Simulation summary

[PBEsol] WMo2 [I4/mmm], (110) surface, 6.7 Å film: E_vac − EF = 4.82 eV
[GFN1-xTB (tight binding)] NbWS3Se [P3m1], As substituting for S (site 3 of 3), 16.7% As: electronic density of states near the Fermi level (within about 0.4 eV) = 0.751 states/eV per atom
[PET-OMat-S (machine-learned potential)] AlBN₂ [No. 115]: mean atomic volume = 8.2 Å^3/atom
[PBE] Ga2AlAs2Sb [P3m1]: mean atomic volume = 25.8 Å^3/atom
[PBEsol] ThCu₂H₂ [No. 191], neutral vacant H site, 30-atom cell: electronic density of states near the Fermi level (within about 0.4 eV) = 0.498 states/eV per atom
[r²SCAN+D3(BJ)-ATM] NaCuO2 [C2/m]: K0 = 77 GPa
[PBE] boron phosphide [No. 119], under +1.6% of biaxial strain in the (001) plane: computed largest gap near EF = 0.963 eV, computed E_gap (HOMO-LUMO) = 0.963 eV [expt.: unstrained BP (zinc blende, F-43m): band gap = 2.0 eV]
[PBE] ZrSn₃C₄ [No. 215]: conduction-band effective mass = 0.40 m₀
[PBEsol] (010)-oriented In₃AlGaP₅ surface [No. 8], 6.0 Å film: E_vac − E_VBM = 5.37 eV
[MACE-MPA-0+D3(BJ) (machine-learned potential)] HfZr₃SSe₇ [No. 156], neutral Hf on the Zr site (site 1 of 3), 36-atom cell, from the pure elements: E_f = -0.13 eV
[PBE] TaSn2S5Se, neutral Sn vacancy in a sheet, 36-atom cell: electronic density of states near the Fermi level (within about 0.4 eV) = 0.142 states/eV per atom
[r2SCAN] InGaSb₂ [No. 1], Te substituting for Sb (next to 2 Ga and 2 In), 1 in 18 (remark: doubtful: it includes the strain energy of another functional's geometry): substitution energy = -0.02 eV
[PBEsol] Al₄HfZrC₅ [No. 160], neutral interstitial C, 33-atom cell, from the pure elements: E_f = 2.75 eV
[PBE+D3(BJ)] WSSe [No. 6], two-dimensional structure, 2 layers (remark: doubtful): E_vac − E_VBM = 4.97 eV
[PBE] NaAg₂ [No. 227], neutral vacant Ag site, 24-atom cell, Ag-rich: E_f = 0.71 eV
[PBE+D3(BJ)] (112̄0)-oriented MgCdSTe surface [No. 156], 8.6 Å film: E_vac − E_VBM = 5.83 eV